SG4 gives YLuLa2O6 in P-3m1, trigonal a refractive index at 193 nm of 2.275, an optical extinction coefficient at a wavelength of 193 nm of 1.387, an orientationally averaged refractive index in the long-wavelength limit of 2.111 and a birefringence (n_e − n_o) of -0.057.